YKSiS4 (P21) | r²SCAN | average second-order on-site IFC of K atoms: 22 N/m | average second-order on-site IFC of Y atoms: 123 N/m | average second-order on-site IFC of Si atoms: 326 N/m | average second-order on-site IFC of S atoms: 141 N/m
AlRb3O3 (C2/m), electrons | HSE06 + SOC | Seebeck coefficient at 600 K and a carrier concentration of 1e+18 cm⁻³: -464 μV K⁻¹ | Seebeck coefficient at 600 K and a carrier concentration of 1e+19 cm⁻³: -269 μV K⁻¹ | Seebeck coefficient at 600 K and a carrier concentration of 1e+20 cm⁻³: -104 μV K⁻¹